Calculated properties

| compound | symmetry | theory | Neel temperature [K] | mean field temperature [K] | Curie Weiss temperature [K] | magnon bandwidth [meV] | fastest magnon speed [km/s] | slowest magnon speed [km/s] | experimental value |
|---|---|---|---|---|---|---|---|---|---|
| BaMnO₃ | P6̄m2 | r²SCAN | 178 | 351 | -364 | 67 | 19 | 14 | BaMnO3 (2H): Néel temperature = 59 K |